Calculated properties

HSE06+BSE predicts that In3VO7 (No. 160) (+1% (0001) biaxial strain) has a binding energy of the lowest direct exciton of 1.388 eV, an energy of the lowest bright exciton of 3.434 eV and a refractive index at 589 nm with excitons of 2.042.

rSCAN predicts that TaMnC (No. 189) (remark: doubtful: it includes the strain energy of another functional's geometry) has an energy of formation of -0.22 eV per atom.

PBEsol gives CaSb2RuO6 (No. 146) (-1.5% [0001] uniaxial strain) a lattice constant a of 5.775 Å, a lattice constant c of 14.36 Å, a density of 5.776 g/cm³, a mean distance to the nearest neighbour of 2.046 Å, a shortest distance from Ca to its first shell of neighbours of 2.192 Å and a longest distance from Ca to its first shell of neighbours of 2.395 Å.

optB86b-vdW gives V3GeN (Cmcm) a theoretical band gap of 0.00 eV.

As measured, unstrained HgS (α (cinnabar), P3121) has a = 4.142, c = 9.489 Å. HSE06+D3 predicts that α-HgS (+1.5% (11-20) biaxial strain) (remark: doubtful: two programs disagree under rev-vdW-DF2) has a lattice constant a of 4.321 Å.

PBEsol gives Ni3AgIn5 (No. 119) a reflectance at 589 nm of 56.39 %, a refractive index at 589 nm of 2.532, an extinction coefficient at 589 nm of 3.279, a refractive index at 193 nm of 0.777 and an extinction coefficient at 193 nm of 1.867.

r2SCAN+D4 predicts that C16H15 (No. 2) (remark: doubtful: the cell isn't fully relaxed; without LO-TO splitting) has a top optical phonon of 3168 cm⁻¹.

optB88-vdW predicts that LiVS2 (No. 12) (remark: doubtful: it includes the strain energy of another functional's geometry) has an energy of formation of -1.29 eV per atom.

MS-PBEl gives LiS (P63/mmc) a mean electron mass of 0.55 electron masses.

HSE06 predicts that Y5CoLi4 (No. 123) has a theoretical band gap of 0.00 eV.

HSE06 predicts that Ga3NAs2 (No. 119) has a theoretical smallest direct gap of 0.307 eV.

r2SCAN predicts that Cs3H2F (P-3m1) has an energy of formation of -1.13 eV per atom.

LAK gives In5As3S3 (No. 25) (+3.6% (010) biaxial strain) a theoretical band gap of 0.91 eV.

PBEsol predicts that MgLu2B6 (P63/mmc) has a longitudinal speed of sound in a polycrystal of 7.036 km/s, a transverse speed of sound in a polycrystal of 4.500 km/s and an elastic Debye temperature of 672.6 K.

r2SCAN predicts that thortveitite-type Mg2As2O7 has a theoretical band gap of 4.17 eV.

OFR2 predicts that Ta8Pb (I4/mmm) has a density of states within about 0.2 eV of the Fermi level of 1.003 states/eV per atom.

TM predicts that Ti2NbSn (No. 131) (remark: doubtful: it includes the strain energy of another functional's geometry) has an energy of formation of -0.35 eV per atom.

WC predicts that Cd3Sn2Se2Te3 (C2/m) (+1.5% biaxial strain in the (001) plane) has a density of states within about 0.2 eV of the Fermi level of 0.110 states/eV per atom.

PBEsol predicts that La2Ru3CoGa4 (No. 115) has an energy of formation of -0.40 eV per atom.

PBEsol gives PtIr3Al4 (No. 229) (remark: doubtful: the cell is unstable against strain in DFT) an elastic constant C11 of 149.8 GPa, an elastic constant C12 of 277.0 GPa and an elastic constant C44 of 122.1 GPa.

r2SCAN predicts that Rb2K2CdBi2 (R-3m) (+2% biaxial strain in the (10-10) plane, other dimensions held) has a mean electron mass of 0.20 electron masses.

BEEF-vdW gives Re3ZrS4Te4 (No. 160) (remark: doubtful: it includes the strain energy of another functional's geometry) an energy of formation of -0.51 eV per atom.

SevenNet-l3i5 (machine-learned potential) predicts that Mg2SSe (No. 156) has a volume of 25.0 Å³ per atom.

PBEsol gives Co3Al2 (No. 166) (+0.8% [0001] uniaxial strain) a net moment of 0.51 μB per atom.